First-principles data

[r²SCAN+D3(BJ)] In4SeS3 [P-3m1], +2% biaxial strain in the (0001) plane: hole mass (harmonic mean over directions) = 0.257 m_e, energy relative to the unstrained cell = 6.124 meV/atom, mean in-plane stress, positive in tension = 1.766 GPa
[PBE] LiBGeO4 [I-4], +4.5% shear strain between [110] and [001] (remark: without LO-TO splitting): highest zone-center phonon frequency = 914 cm⁻¹